Computed values

V6Si5 in Ibam, No. 72 by r2SCAN => ρλ along the worst axis 30.9 ×10⁻¹⁶ Ω m², current spin polarisation P -1 %
Al9CrO12(BO3)2 in P1, No. 1 by r2SCAN+U => B/G 2.07, P-wave velocity VP 9.70 km/s, transverse sound velocity 5.26 km/s, average sound velocity 5.87 km/s, ΘD 784 K, lower limit of lattice thermal conductivity 2.3 W/m·K